First-principles data

formula, symmetry, system, functional, lowest energy change on exchanging the positions of two dissimilar atoms [eV]
FeB2, Pnma, -, r²SCAN, 4.57
A15 Cr3Ge, -, -, r²SCAN, 2.03
Cu2CdSnTe2S2, Fmm2, -, r²SCAN, 0.20
Ti5Si4 (titanium silicide), P4_12_12, -, r²SCAN, 3.69
Tl5BiTe4 (thallium bismuth telluride), C2/m, -, r²SCAN, 0.60
Co4Al3Si (cobalt aluminum silicide), Im-3m, elements: metals, r²SCAN, -0.10
KCuHfS3 (potassium copper hafnium sulfide), Cmcm, -, r²SCAN, 2.22
MgSnN2 (magnesium tin nitride), Pna2_1, -, r²SCAN, 1.30
AgCuGeSe3, Cc, -, r²SCAN, 0.12
ScZrMnCo3 intermetallic, R3m, -, r²SCAN, -0.03
Hg2ZnTe3, Cc, -, r²SCAN, 0.05
Pt5Ge (platinum germanide), C2/m, -, r²SCAN, 1.19